At the r2SCAN meta-GGA level, BaMg2O3 (barium magnesium oxide) (Immm, orthorhombic) (without spin polarization) shows a formation energy of -2.85 eV per atom.
According to r2SCANh, HfTi7O16 (Imm2) (no spin) has a density of 5.02 g/cm³.
At the r2SCAN meta-GGA level, CaMg2Ga4 (C2/c) shows a formation energy of -0.33 eV per atom.
According to HSE06 hybrid DFT, In4AlAs3Se3 (Pmm2, orthorhombic) has a theoretical least direct gap of 1.06 eV, a theoretical band gap with spin-orbit coupling of 1.04 eV, a density of 5.05 g/cm³ and an energy above competing phases of 45 meV/atom.